* brookite TiO$_{2}$ with 2 substitutional Dy_Ti and 1 V_O in 16 formula units, lowest arrangement found, stress-free, space group P1: r2SCAN+rVV10 (remark: not checked against measurements; the brookite cell is partly reconstructed; the brookite cell's phonons weren't tested) smallest lattice constant 5.220 Å, length of the intermediate cell axis 5.533 Å, maximum cell edge length, max(a, b, c) 9.506 Å, V$_{f}$.u. 34.29 Å³, largest deviation of an atom from its ideal position 0.65 Å
* anatase TiO2 with 1 Mg for Ti and 2 Ta for Ti in 16 formula units, lowest arrangement found, stress-free, space group P-4m2: r2SCAN+rVV10 (remark: not checked against measurements) smallest lattice constant 3.793 Å, length of the intermediate cell axis 3.793 Å, maximum cell edge length, max(a, b, c) 9.627 Å, V$_{f}$.u. 34.62 Å³, largest deviation of an atom from its ideal position 0.15 Å
* α-PbO2-type TiO2 with 1 N for O and 1 F for O in 16 formula units, lowest arrangement found, stress-free, space group P1: r2SCAN+rVV10 (remark: not checked against measurements; the α-PbO2-type cell's phonons weren't tested) smallest lattice constant 4.540 Å, length of the intermediate cell axis 4.898 Å, maximum cell edge length, max(a, b, c) 5.507 Å, V$_{f}$.u. 30.61 Å³, largest deviation of an atom from its ideal position 0.24 Å
* α-PbO$_{2}$-type TiO$_{2}$ supercell (8 formula units) containing 7 Ge on the Ti sublattice, one quasi-random cell, stress-free, space group C2: r2SCAN+rVV10 (remark: not checked against measurements; the α-PbO2-type cell's phonons weren't tested) smallest lattice constant 4.345 Å, length of the intermediate cell axis 4.785 Å, maximum cell edge length, max(a, b, c) 5.340 Å, V$_{f}$.u. 27.75 Å³, largest deviation of an atom from its ideal position 0.09 Å
* Sn-substituted anatase TiO$_{2}$ (5 Sn on Ti sites per 8 formula units), one quasi-random cell, stress-free, space group P2: r2SCAN+rVV10 (remark: not checked against measurements) smallest lattice constant 3.895 Å, length of the intermediate cell axis 3.895 Å, maximum cell edge length, max(a, b, c) 10.099 Å, V$_{f}$.u. 38.30 Å³, largest deviation of an atom from its ideal position 0.13 Å
* 16-formula-unit anatase TiO$_{2}$ cell containing 1 Zn_Ti and 1 oxygen vacancy (V_O), lowest arrangement found, stress-free, space group Pm: r2SCAN+rVV10 (remark: not checked against measurements) smallest lattice constant 3.751 Å, length of the intermediate cell axis 3.801 Å, maximum cell edge length, max(a, b, c) 9.710 Å, V$_{f}$.u. 34.61 Å³, largest deviation of an atom from its ideal position 0.75 Å
* TiO$_{2}$ (anatase, 8 f.u.) with Sb on 1 of the Ti sites and N on 1 of the O sites, lowest arrangement found, stress-free, space group Cm: r2SCAN+rVV10 (remark: not checked against measurements) smallest lattice constant 3.790 Å, length of the intermediate cell axis 3.805 Å, maximum cell edge length, max(a, b, c) 9.658 Å, V$_{f}$.u. 34.83 Å³, largest deviation of an atom from its ideal position 0.10 Å
* α-PbO2-type TiO2 with 2 La for Ti and 2 F for O in 8 formula units, lowest arrangement found, stress-free, space group P-1: r2SCAN+rVV10 (remark: not checked against measurements; the α-PbO2-type cell is partly reconstructed; the α-PbO2-type cell's phonons weren't tested) smallest lattice constant 4.749 Å, length of the intermediate cell axis 5.173 Å, maximum cell edge length, max(a, b, c) 5.741 Å, V$_{f}$.u. 35.14 Å³, largest deviation of an atom from its ideal position 0.69 Å
* 4H-type CaSnO$_{3}$, stress-free, space group P31c: r2SCAN+rVV10 (remark: not checked against measurements; the 4H hexagonal cell's phonons weren't tested) smallest lattice constant 5.591 Å, length of the intermediate cell axis 5.591 Å, maximum cell edge length, max(a, b, c) 9.962 Å, V$_{f}$.u. 67.42 Å³, largest deviation of an atom from its ideal position 1.17 Å
* TiO$_{2}$ (anatase, 8 f.u.) with Ga on 1 of the Ti sites and Cl on 1 of the O sites, lowest arrangement found, stress-free, space group P1: r2SCAN+rVV10 (remark: not checked against measurements) smallest lattice constant 3.689 Å, length of the intermediate cell axis 4.268 Å, maximum cell edge length, max(a, b, c) 9.328 Å, V$_{f}$.u. 36.71 Å³, largest deviation of an atom from its ideal position 0.63 Å
* anatase TiO$_{2}$ supercell of 8 formula units with 1 Y and 1 Sb substituting for Ti, lowest arrangement found, stress-free, space group P1: r2SCAN+rVV10 (remark: not checked against measurements) smallest lattice constant 3.785 Å, length of the intermediate cell axis 3.840 Å, maximum cell edge length, max(a, b, c) 10.113 Å, V$_{f}$.u. 36.76 Å³, largest deviation of an atom from its ideal position 0.59 Å
* anatase-type TiO$_{2}$ containing 2 interstitial Li and 2 Ti-site La for every 8 formula units, lowest arrangement found, stress-free, space group P-1: r2SCAN+rVV10 (remark: not checked against measurements; the anatase cell is partly reconstructed) smallest lattice constant 3.759 Å, length of the intermediate cell axis 3.845 Å, maximum cell edge length, max(a, b, c) 11.201 Å, V$_{f}$.u. 39.60 Å³, largest deviation of an atom from its ideal position 1.27 Å
* α-PbO2-type TiO2 with 1 Pb for Ti and 1 O vacancy in 16 formula units, lowest arrangement found, stress-free, space group P1: r2SCAN+rVV10 (remark: not checked against measurements; the α-PbO2-type cell is partly reconstructed; the α-PbO2-type cell's phonons weren't tested) smallest lattice constant 4.553 Å, length of the intermediate cell axis 4.924 Å, maximum cell edge length, max(a, b, c) 5.508 Å, V$_{f}$.u. 30.87 Å³, largest deviation of an atom from its ideal position 0.68 Å
* anatase TiO2 with 1 La for Ti and 1 Ta for Ti in 8 formula units, lowest arrangement found, stress-free, space group P1: r2SCAN+rVV10 (remark: not checked against measurements) smallest lattice constant 3.771 Å, length of the intermediate cell axis 3.804 Å, maximum cell edge length, max(a, b, c) 10.476 Å, V$_{f}$.u. 37.56 Å³, largest deviation of an atom from its ideal position 0.78 Å
* 16-formula-unit anatase TiO$_{2}$ cell containing 2 La_Ti and 1 oxygen vacancy (V_O), lowest arrangement found, stress-free, space group P1: r2SCAN+rVV10 (remark: not checked against measurements; the anatase cell is partly reconstructed) smallest lattice constant 3.783 Å, length of the intermediate cell axis 3.845 Å, maximum cell edge length, max(a, b, c) 9.714 Å, V$_{f}$.u. 35.32 Å³, largest deviation of an atom from its ideal position 1.59 Å
* α-PbO$_{2}$-structured TiO$_{2}$ with 1 Al_Ti and 1 Ta_Ti substitutions in 8 formula units, lowest arrangement found, stress-free, space group P1: r2SCAN+rVV10 (remark: not checked against measurements; the α-PbO2-type cell's phonons weren't tested) smallest lattice constant 4.541 Å, length of the intermediate cell axis 4.881 Å, maximum cell edge length, max(a, b, c) 5.485 Å, V$_{f}$.u. 30.39 Å³, largest deviation of an atom from its ideal position 0.13 Å
* wurtzite ZnO, stress-free, space group P63mc: r2SCAN+rVV10 (remark: not checked against measurements; the wurtzite cell's phonons weren't tested) smallest lattice constant 3.227 Å, length of the intermediate cell axis 3.229 Å, maximum cell edge length, max(a, b, c) 5.207 Å, V$_{f}$.u. 23.50 Å³, largest deviation of an atom from its ideal position 1.23 Å
* TiO$_{2}$ (anatase, 8 f.u.) with Sb on 2 of the Ti sites and N on 2 of the O sites, lowest arrangement found, stress-free, space group Pmm2: r2SCAN+rVV10 (remark: not checked against measurements) smallest lattice constant 3.783 Å, length of the intermediate cell axis 3.816 Å, maximum cell edge length, max(a, b, c) 9.882 Å, V$_{f}$.u. 35.66 Å³, largest deviation of an atom from its ideal position 0.17 Å
* brookite TiO2 with 2 Al for Ti and 2 Cl for O in 8 formula units, lowest arrangement found, stress-free, space group P21: r2SCAN+rVV10 (remark: not checked against measurements; the brookite cell's phonons weren't tested) smallest lattice constant 5.239 Å, length of the intermediate cell axis 5.553 Å, maximum cell edge length, max(a, b, c) 9.396 Å, V$_{f}$.u. 33.98 Å³, largest deviation of an atom from its ideal position 0.70 Å
* α-PbO2-type TiO2 with 2 Lu for Ti and 1 O vacancy in 12 formula units, lowest arrangement found, stress-free, space group P1: r2SCAN+rVV10 (remark: not checked against measurements; the α-PbO2-type cell is partly reconstructed; the α-PbO2-type cell's phonons weren't tested) smallest lattice constant 4.631 Å, length of the intermediate cell axis 4.999 Å, maximum cell edge length, max(a, b, c) 5.542 Å, V$_{f}$.u. 32.04 Å³, largest deviation of an atom from its ideal position 0.58 Å
* anatase TiO2 with 4 Al for Ti and 4 Ta for Ti in 8 formula units, lowest arrangement found, stress-free, space group P2/c: r2SCAN+rVV10 (remark: not checked against measurements) smallest lattice constant 3.763 Å, length of the intermediate cell axis 3.763 Å, maximum cell edge length, max(a, b, c) 9.574 Å, V$_{f}$.u. 33.90 Å³, largest deviation of an atom from its ideal position 0.10 Å
* anatase TiO2 with 1 Y for Ti and 1 interstitial Li in 8 formula units, lowest arrangement found, stress-free, space group P1: r2SCAN+rVV10 (remark: not checked against measurements) smallest lattice constant 3.791 Å, length of the intermediate cell axis 3.873 Å, maximum cell edge length, max(a, b, c) 9.968 Å, V$_{f}$.u. 36.59 Å³, largest deviation of an atom from its ideal position 0.66 Å
* α-PbO2-type GeO2, stress-free, space group Pbcn: r2SCAN+rVV10 (remark: not checked against measurements; the α-PbO2-type cell's phonons weren't tested) smallest lattice constant 4.304 Å, length of the intermediate cell axis 4.772 Å, maximum cell edge length, max(a, b, c) 5.323 Å, V$_{f}$.u. 27.33 Å³, largest deviation of an atom from its ideal position 0.07 Å
* ilmenite-type KTaO3, stress-free, space group R-3: r2SCAN+rVV10 (remark: not checked against measurements; the ilmenite-type cell's phonons weren't tested) smallest lattice constant 5.428 Å, length of the intermediate cell axis 5.428 Å, maximum cell edge length, max(a, b, c) 17.615 Å, V$_{f}$.u. 74.91 Å³, largest deviation of an atom from its ideal position 0.26 Å
* ilmenite-type NaNbO3, stress-free, space group R-3: r2SCAN+rVV10 (remark: not checked against measurements; the ilmenite-type cell's phonons weren't tested) smallest lattice constant 5.328 Å, length of the intermediate cell axis 5.328 Å, maximum cell edge length, max(a, b, c) 15.360 Å, V$_{f}$.u. 62.93 Å³, largest deviation of an atom from its ideal position 0.06 Å
* anatase TiO$_{2}$ supercell of 8 formula units with 1 Pb and 2 Ta substituting for Ti, lowest arrangement found, stress-free, space group P2: r2SCAN+rVV10 (remark: not checked against measurements) smallest lattice constant 3.803 Å, length of the intermediate cell axis 3.803 Å, maximum cell edge length, max(a, b, c) 10.823 Å, V$_{f}$.u. 39.12 Å³, largest deviation of an atom from its ideal position 0.83 Å
* TiO$_{2}$:Al (α-PbO$_{2}$ structure, 2 Al_Ti and 1 V_O in the 16-f.u. cell), lowest arrangement found, stress-free, space group P1: r2SCAN+rVV10 (remark: not checked against measurements; the α-PbO2-type cell's phonons weren't tested) smallest lattice constant 4.522 Å, length of the intermediate cell axis 4.871 Å, maximum cell edge length, max(a, b, c) 5.477 Å, V$_{f}$.u. 30.15 Å³, largest deviation of an atom from its ideal position 0.40 Å
* Hf-substituted brookite TiO$_{2}$ (4 Hf replacing Ti per 8 formula units), one quasi-random cell, stress-free, space group P1: r2SCAN+rVV10 (remark: not checked against measurements; the brookite cell's phonons weren't tested) smallest lattice constant 5.296 Å, length of the intermediate cell axis 5.582 Å, maximum cell edge length, max(a, b, c) 9.542 Å, V$_{f}$.u. 35.25 Å³, largest deviation of an atom from its ideal position 0.22 Å
* α-PbO$_{2}$-structured TiO$_{2}$ with 2 Sc_Ti and 1 W_Ti substitutions in 8 formula units, lowest arrangement found, stress-free, space group P1: r2SCAN+rVV10 (remark: not checked against measurements; the α-PbO2-type cell's phonons weren't tested) smallest lattice constant 4.633 Å, length of the intermediate cell axis 4.970 Å, maximum cell edge length, max(a, b, c) 5.558 Å, V$_{f}$.u. 31.99 Å³, largest deviation of an atom from its ideal position 0.25 Å
* anatase TiO$_{2}$ supercell of 8 formula units with 1 Sc and 1 Ta substituting for Ti, lowest arrangement found, stress-free, space group P-42m: r2SCAN+rVV10 (remark: not checked against measurements) smallest lattice constant 3.811 Å, length of the intermediate cell axis 3.811 Å, maximum cell edge length, max(a, b, c) 9.705 Å, V$_{f}$.u. 35.24 Å³, largest deviation of an atom from its ideal position 0.13 Å
* anatase-type TiO$_{2}$ containing 1 interstitial H and 1 Ti-site La for every 8 formula units, lowest arrangement found, stress-free, space group P1: r2SCAN+rVV10 (remark: not checked against measurements) smallest lattice constant 3.738 Å, length of the intermediate cell axis 3.750 Å, maximum cell edge length, max(a, b, c) 10.473 Å, V$_{f}$.u. 36.68 Å³, largest deviation of an atom from its ideal position 0.96 Å
* brookite TiO2 with 1 Al for Ti and 1 Cl for O in 16 formula units, lowest arrangement found, stress-free, space group P1: r2SCAN+rVV10 (remark: not checked against measurements; the brookite cell's phonons weren't tested) smallest lattice constant 5.124 Å, length of the intermediate cell axis 5.479 Å, maximum cell edge length, max(a, b, c) 9.205 Å, V$_{f}$.u. 32.29 Å³, largest deviation of an atom from its ideal position 0.38 Å